{"compound": "wurtzite gallium mononitride", "space_group": "P6₃mc, #186", "system": "substitutional Nb on the Ga site, charge +1, spin 1/2, about C1 symmetry, nucleus: Ga with 4 N at 1.92 to 1.97 Å, 3.24 Å from the atom with the most spin", "method": "hybrid DFT (HSE06)", "quadrupole coupling eQVzz/h of ⁶⁹Ga [MHz]": 13.3, "field-gradient asymmetry η": 0.60, "net spin on the atom (in its Voronoi cell) [electrons]": 0.009, "net s spin on the atom (in its PAW sphere) [electrons]": 0.004, "net p spin on the atom (in its PAW sphere) [electrons]": 0.006}